Computed values

Formula & Case & Method & Remark & Vacuum level with the adsorbate relative to that of the adsorbate-free surface [eV] \\
\hline
hydroxylated monoclinic ZrO2(-111), with 4.5 bridging OH per nm² & intact adsorbed hexafluorobutadiene, coverage 0.75 per nm² & r2SCAN on r2SCAN+rVV10 geometries & - & 0.48 \\
clean monoclinic HfO$_2$($\bar{1}$11) surface & reacted SiMe2Cl2 (split into C2H6ClSi (on Hf and O) and Cl (on Hf)), at a coverage of 0.76/nm² & r2SCAN on r2SCAN+rVV10 geometries & other products may be lower & -0.31 \\
Si$_{0.5}$Ge$_{0.5}$(100)(2×1) surface with one hydrogen atom bonded to each end of every dimer & reacted HCHO (turned into CH3O (with H from the slab, on Si)), at a coverage of 0.82/nm² & r2SCAN on r2SCAN+rVV10 geometries & one random arrangement of the alloy; other products may be lower & -0.03 \\
(101)-oriented α-cristobalite SiO$_2$ with a single-silanol surface concentration of 4.9 × 10¹⁴ cm⁻² & adsorbed product of the step O-Sb(NMe2)2* + H2S → O-Sb(NMe2)(SH)* + HNMe2 (earlier: Sb(NMe2)3 binds at O-H and loses NMe2 as HNMe2), at a coverage of 0.61/nm² & r2SCAN on r2SCAN+rVV10 geometries & the product may have lower forms & -0.47 \\
clean Ge(100)-p(2×2) with buckled dimers & intact adsorbed Ti(NMe2)4, at a coverage of 0.78/nm² & r2SCAN on r2SCAN+rVV10 geometries & - & -1.49 \\
OH-terminated amorphous Al$_2$O$_3$ (7.2 OH nm⁻²) & adsorbed product of the step O-H* + WF6 → O-WF5* + HF, at a coverage of 0.90/nm² & r2SCAN on r2SCAN+rVV10 geometries & one small patch, and a learned potential made the glass; the surface is metastable, as it has a lower form; the product may have lower forms & 0.95 \\
Si(100)-(2×1), with one OH and one H on each dimer, and every OH on the same side of the row & intact adsorbed acetone, coverage 0.85 per nm² & r2SCAN on r2SCAN+rVV10 geometries & the surface is metastable, as it has a lower form; at best metastable, as a reacted form is lower & -0.73 \\
bare wurtzite ZnO(10-10) & reacted Si2H6 (split into H4Si2 (on O and Zn) and 2 × H (on Zn)), coverage 0.75 per nm² & r2SCAN on r2SCAN+rVV10 geometries & other products may be lower & -0.06 \\
beta-Si$_3$N$_4$ (0001) (clean surface) & reacted GeH4 (split into GeH3 (on N and Si) and H (on Si)), at a coverage of 0.67/nm² & r2SCAN on r2SCAN+rVV10 geometries & the surface is metastable, as it has a lower form; other products may be lower & -0.57 \\
GaAs(110) with one OH on each surface Ga atom and one H on each surface As atom & adsorbed product of the step O-H* + SiH3(NiPr2) → O-SiH3* + HNiPr2, at a coverage of 0.74/nm² & r2SCAN on r2SCAN+rVV10 geometries & the surface is metastable, as it has a lower form; the product may have lower forms & 0.08 \\
bare anatase TiO2(101) & intact adsorbed BF3, coverage 0.86 per nm² & r2SCAN on r2SCAN+rVV10 geometries & - & 0.87 \\